First-principles data

Formula & System & Functional & Remark & (+1/-1) charge transition level above the VBM of amorphous InGaZn4O7 [eV] & Energy from the +1/-1 transition level up to the amorphous InGaZn4O7 CBM [eV] & (+1/-1) charge transition level above the VBM of amorphous HfO2 [eV] & Energy from the +1/-1 transition level up to the amorphous HfO2 CBM [eV] \\
\hline
interstitial hydrogen near the interface between amorphous HfO2 and the underlying amorphous InGaZn4O7 & 1.1 Å into the amorphous HfO2 from interface 1, bonded to 1 O at charge +1, bonded to 1 Hf + 1 Zn at charge -1 & HSE06 & one site in one model; one charge is only metastable; its depth differs with its charge; this method missed its lab check & 3.25 & -0.78 & 2.99 & 2.57 \\